DFT results

Task: estimate the DFT-r2SCAN result for a substitutional Cl impurity at the Se site paired with a substitutional N impurity at the Se site in ZnSe (charge state 0) (remark: such values missed their lab check, which had only other elements).
Answer: initial-state Zn 2p core-level binding energy shift relative to the pristine crystal for an atom 1.6 Å from the defect center -0.06 eV, initial-state Zn 2p BE shift vs. the perfect crystal (avg. of 2 atoms, 2.8 Å from defect center) -0.44 eV, initial-state Zn 2p BE shift vs. the perfect crystal (avg. of 2 atoms, 3.2 Å from defect center) 0.21 eV, initial-state Zn 2p core-level binding energy shift relative to the pristine crystal for an atom 3.9 Å from the defect center -0.44 eV, initial-state Zn 2p core-level binding energy shift relative to the pristine crystal for an atom 4.4 Å from the defect center 0.27 eV and initial-state Se 3d BE shift vs. the perfect crystal (avg. of 2 atoms, 4.4 Å from defect center) -0.11 eV